1. InGaNSb [P3m1, no. 156]: WC (remark: doubtful: it includes the strain energy of another functional's geometry) E_form 0.0 eV/atom
2. FePd3Pt5 [Imm2], spins ferromagnetic: HSE06 hybrid DFT E_form -0.3 eV/atom
3. RhFe3 [Pmmn]: DFT (PBEsol) (remark: doubtful) E_form 0.0 eV/atom
4. BaBi2HfO6 (barium bismuth hafnium oxide) [R3, no. 146]: MACE-MPA-0+D3(BJ) (machine-learned potential) E_form -2.4 eV/atom
5. Li2CuCl3 (lithium copper chloride) [I4/mmm, no. 139]: DFT (PBEsol) E_form -1.3 eV/atom
6. W5Te8 [C2/m]: DFT (PBEsol) E_form 0.1 eV/atom
7. Nb-Cr-Mo compound Nb3Cr2Mo4 [P-3m1, no. 164]: r2SCAN meta-GGA E_form 0.1 eV/atom
8. TiSnTaSe6 [P3m1]: rVV10 E_form -0.7 eV/atom
9. Y3MoS6 (yttrium molybdenum sulfide) [R-3, no. 148]: r2SCAN meta-GGA (remark: not the ground state; doubtful: it includes the strain energy of another functional's geometry) E_form -1.8 eV/atom
10. La2Cu2O5 (lanthanum copper oxide) [P4_2/m, no. 84]: DFT-LDA (remark: doubtful: it includes the strain energy of another functional's geometry) E_form -2.5 eV/atom
11. HfFe4Zn2Ge (hafnium iron zinc germanide) [P4/mmm, no. 123]: DFT-LDA (remark: doubtful: it includes the strain energy of another functional's geometry) E_form -0.1 eV/atom
12. Pb3Be2S5 (lead beryllium sulfide) [I4/mmm, no. 139]: HSE06 hybrid DFT E_form -0.4 eV/atom
13. Ir3Ge (iridium germanide) [Fm-3m, no. 225]: HSE06 hybrid DFT (remark: doubtful: it includes the strain energy of another functional's geometry) E_form 0.3 eV/atom
14. Sc5FeAg4 [P4/mmm]: MS-B86bl (remark: doubtful: it includes the strain energy of another functional's geometry) E_form -0.3 eV/atom
15. CaCd3Se2Te2 [P3m1]: MS0 E_form -0.7 eV/atom
16. ordered Mg0.25Zn0.75Po [P-43m, no. 215]: r2SCAN+SOC E_form -0.3 eV/atom